Simulation summary

tetragonal NbHfCN (No. 123) by DFT-PBEsol → single-crystal elastic constant C13 123.3 GPa, single-crystal elastic constant C33 615.4 GPa, single-crystal elastic constant C44 147.8 GPa
WSiC2 (P3m1) by DFT-PBEsol → ΔE_f 0.22 eV/atom
monoclinic ordered Hf0.5Zr0.5GeSe4 (No. 3) by DFT-PBEsol (remark: doubtful: it includes the strain energy of another functional's geometry) → ΔE_f -0.56 eV/atom
HfZrTiSiO8 (P2), +1% biaxial strain in the (100) plane by DFT-r2SCAN → cell volume per atom 12.0 Å3/atom
trigonal TlAlNP (No. 156) by rev-vdW-DF2 → cell volume per atom 17.7 Å3/atom
ReWNbS6, 2D sheet, biaxially strained in plane by +2.4% by DFT-r2SCAN → harmonic mean of the directional hole effective masses 2.426 m_e, energy relative to the unstrained structure 17.51 meV per atom, average in-plane stress σ_2D (+ tensile, − compressive) 3.880 N/m
tetragonal ordered YSc2.5Ga0.5N4 (No. 123), +2% (001) biaxial strain by DFT-PBEsol (remark: doubtful: the gap is so narrow that the bands may be crossed or inverted) → calculated band gap 0.02 eV
rhombohedral AlGaO3 (No. 148), -2% strain applied along the [11-20] axis by DFT-PBE → energy relative to the unstrained structure 3.730 meV per atom, uniaxial tensile stress (negative in compression) -6.342 GPa
Sb2O3 (Pccn), +4.5% biaxial strain in the (001) plane, other dimensions held by DFT-PBEsol → electron effective mass 0.57 m_e
tetragonal WCaBa2S6 (No. 87), +1% (100) biaxial strain by HSE06@PBE → calculated band gap 1.17 eV
monoclinic InY6BN8 (No. 12) by DFT (LDA) → cell volume per atom 14.3 Å3/atom
orthorhombic Si2GeO6 (No. 21), at 10 GPa by DFT-r2SCAN → maximum distance from Si to its first-shell neighbors 1.591 Å, relative change in volume ΔV/V_0 -7.424 %
tetragonal ordered BaZr0.5Ti0.5O3 (No. 123), (100) in-plane biaxial strain of +1%, no out-of-plane cell relaxation by DFT-PBEsol → mean nearest-neighbour distance 2.186 Å, shortest O–neighbor distance in the first coordination shell 1.958 Å, maximum distance from O to its first-shell neighbors 2.153 Å
monoclinic ordered Sc0.6In0.2Al0.2N (No. 8) by DFT-r2SCAN → ΔE_f -1.53 eV/atom
rhombohedral GaSbSe2Te (No. 160) by PBEsol+D3 (remark: doubtful: the gap is so narrow that the bands may be crossed or inverted) → calculated lowest direct band-gap energy E_dir 0.816 eV
FePtAs (P-62m) by DFT-PBE → lattice parameter a 7.382 Å, unit-cell edge length c 2.852 Å, crystallographic density D_x 12.06 g/cc, mean nearest-neighbour distance 2.504 Å, shortest Fe–neighbor distance in the first coordination shell 2.506 Å, maximum distance from Fe to its first-shell neighbors 2.875 Å
Sn2SeH2 (C2/m) by HSE06@PBE → calculated lowest direct band-gap energy E_dir 1.469 eV
orthorhombic PdPtCoFe (No. 47) by DFT-PBEsol → cell volume per atom 13.0 Å3/atom
P2Te3 (Pnma), -3% biaxial strain in the (100) plane, other dimensions held by PBE+D3(BJ) → energy relative to the unstrained structure 17.12 meV per atom, average in-plane stress (tensile positive) -3.667 GPa
ordered In0.5Ga0.5S, 2D sheet, biaxially strained in plane by +1% by MACE-MPA-0 (machine-learned potential) → energy relative to the unstrained structure 1.647 meV per atom, average in-plane stress σ_2D (+ tensile, − compressive) 0.827 N/m
trigonal NiPO4 (No. 152) by MACE-MPA-0 (machine-learned potential) → single-crystal elastic constant C44 22.86 GPa, Poisson's ratio ν_H in the Hill approximation 0.227, polycrystalline longitudinal sound velocity 4.061 km/s, transverse wave speed c_T in a polycrystalline solid 2.413 km/s, Debye temperature from elastic wave velocities 327.8 K
orthorhombic NiPtCo3Fe5 (No. 38), +2% (001) biaxial strain by DFT-PBEsol → net magnetic moment μ 1.84 μB/atom
rhombohedral HfSSe (No. 160), +2.4% strain applied along the [1-100] axis by r2SCAN+D3(BJ) → energy relative to the unstrained structure 5.315 meV per atom, uniaxial tensile stress (negative in compression) 3.107 GPa
hexagonal AuNi (No. 187) by DFT-PBE → net magnetic moment μ 0.19 μB/atom